Calculated properties

[LDA] CdI2-type iron dibromide, 2D sheet, layer count 3: density of states within about 0.2 eV of the Fermi energy = 1.258 states/eV per atom, spin polarization near the Fermi level = -100 %, highest spin magnetic moment among all atomic sites = 3.329 μ_B
[LDA] Ta4InTe4Se4(001) surface (F-43m), film 16.8 angstroms in thickness: density of states within about 0.2 eV of the Fermi energy = 0.467 states/eV per atom
[PBE+D3(BJ)] TaSnS4 (P2/m), 2D sheet, 1 layer thick: density of states within about 0.2 eV of the Fermi energy = 0.427 states/eV per atom
[PBEsol] MnFe6 (C2/m) (remark: doubtful): density of states within about 0.2 eV of the Fermi energy = 1.669 states/eV per atom